Simulation summary

Task: estimate the PBEsol result for monoclinic ordered Mg₀.₇₅Hg₀.₂₅O (space group C2/m).
Answer: ΔEf -2.04 eV atom⁻¹